Simulation summary

IrSi2Ti in No. 26 was studied in vdW-DF-cx, where its density of states N(E) averaged over approximately E_F ± 0.2 eV equals 0.609 states/eV per atom.